Simulation summary

Formula; Space group; Method; Remark; Formation energy per atom [eV atom⁻¹]
Ga2SbCl; P-6m2, no. 187; DFT-LDA; doubtful: it includes the strain energy of another functional's geometry; -0.20
Zn5S3Se2; R3m; PBE+D3(BJ); doubtful: it includes the strain energy of another functional's geometry; -0.68
Sn5Se6Te4; P3m1; rev-vdW-DF2; -; -0.22
Si5C4Ge; Imm2, no. 44; WC; doubtful: it includes the strain energy of another functional's geometry; -0.01
GeC7; P-6m2, no. 187; PBE+D3(BJ); -; 1.17
Zr2NbSiO8; I-4, no. 82; r2SCAN meta-GGA; doubtful: it includes the strain energy of another functional's geometry; -3.25
SnSi5N8; Pm; r2SCAN meta-GGA; doubtful; -0.98
TiSiC2; P3m1, no. 156; DFT-LDA; doubtful: it includes the strain energy of another functional's geometry; -0.14
SnSi4CGe4; Cm; SCAN; doubtful: it includes the strain energy of another functional's geometry; 0.21
CsGeI2Br; P4/mmm; MACE-MPA-0 (machine-learned potential); -; -1.07
AlGa3PSb3; Cm, no. 8; DFT (PBE); -; -0.20
VAlN; P4/nmm; r2SCAN meta-GGA; doubtful: it includes the strain energy of another functional's geometry; -0.69